Crystal, Symmetry, Method, Result
FrPaB2O6, No. 31, r²SCAN shifted to the HSE06 gap, refractive index n (λ → ∞) 1.70; high-frequency dielectric constant 2.88; 589 nm refractive index 1.72; long-wavelength Δn 0.028; Δn(589 nm) 0.030; Abbe number Vd 45
Cs2RbGa9 intermetallic, No. 119, r2SCAN, conduction-band effective mass 0.19 m₀
lanthanum silver telluride (LaAgTe2), No. 38, r²SCAN+rVV10, atomic volume 32.0 Å³/atom
RhPd, P3m1, r2SCAN, Im ε_inter at ħω = 3 eV 13; Im ε_inter at ħω = 5 eV 4.2